Computed values

Compound & Symmetry & System & Theory & d(B–O) to the closest O atom [Å] & Radial force constant of the shortest B–O pair [eV/Å²] & B–O distance (2nd to 3rd nearest O atoms) [Å] & B–O stretching force constant for the 2nd to 3rd nearest O atoms [eV/Å²] & Separation between the boron atom and each of its 2 nearest zinc atoms [Å] & B–Zn stretching force constant for the 2 nearest Zn neighbors [eV/Å²] \\
\hline
ZnInGaO₄ (indium gallium zinc oxide) & R3m & interstitial boron, ordered model, charge +3 & DFT (r2SCAN) & 1.38 & 24.9 & 1.40 & 20.8 & 2.42 & 4.8 \\